Computed values

gaseous SnF3(OH), name: trifluoro(hydroxo)tin by ωB97X-D3(BJ) → distance from central Sn to ligand F 1.885 angstrom, distance between Sn and O 1.917 angstrom, narrowest F–Sn–F angle 106 degrees, θ_max(F–Sn–F) 109 degrees, smallest F–Sn–O bond angle 110 degrees, maximum bond angle θ(F-Sn-O) 112 degrees
gaseous SnF3⁻, singlet, anion of: tin trifluoride by ωB97X-D3(BJ) → distance from central Sn to ligand F 2.000 angstrom, ∠F–Sn–F 95 degrees
gaseous SnF(NH2)3, name: triamidofluorotin by ωB97X-D3(BJ) → distance between Sn and F 1.938 angstrom, distance from central Sn to ligand N 1.997 angstrom, F–Sn–N angle 108 degrees, ∠N–Sn–N 111 degrees
gaseous SnFBr3⁺, doublet, cation of: tribromofluorotin by ωB97X-D3(BJ) → distance between Sn and F 1.867 angstrom, minimum center–ligand bond length r(Sn–Br) 2.357 angstrom, largest Sn–Br separation between centre and ligand 2.482 angstrom, narrowest Br–Sn–Br angle 73 degrees, θ_max(Br–Sn–Br) 121 degrees, smallest Br–Sn–F bond angle 109 degrees
gaseous SnFBr⁻, doublet, anion of: bromofluorotin by ωB97X-D3(BJ) → distance between Sn and F 2.014 angstrom, distance between Sn and Br 2.646 angstrom, Br–Sn–F angle 96 degrees
gaseous SnF(NH2)⁺, doublet, cation of: amidofluorotin by ωB97X-D3(BJ) → distance between Sn and F 1.903 angstrom, distance between Sn and N 2.355 angstrom, F–Sn–N angle 81 degrees
gaseous SnF(OH)2⁻, singlet, anion of: fluorodihydroxotin by ωB97X-D3(BJ) → distance between Sn and F 2.036 angstrom, minimum center–ligand bond length r(Sn–O) 2.042 angstrom, largest Sn–O separation between centre and ligand 2.054 angstrom, smallest F–Sn–O bond angle 89 degrees, maximum bond angle θ(F-Sn-O) 96 degrees, ∠O–Sn–O 95 degrees